First-principles data

hydroxylated m-HfO2(-111) with 2.3 terminal OH, 2.3 bridging OH and 2.3 H2O per nm², surface Hf atom (bonded to 7 O; 2.0 Å below the adsorbate-free surface's top heavy atom) beside intact adsorbed Hf(NMe2)4, coverage 0.76 per nm²
functional: HSE06 ΔSCF on r2SCAN+rVV10 geometries
remark: its lab check passed, but had no case like this; its calibration, in a metal, may not carry over; at best metastable, as a reacted form is lower; a bond of the surface opens; less sure for a transition metal in a compound
Hf 4f7/2 binding energy (referenced to the vacuum level of the adsorbate-free surface, calibrated to one measured line): 21.10 eV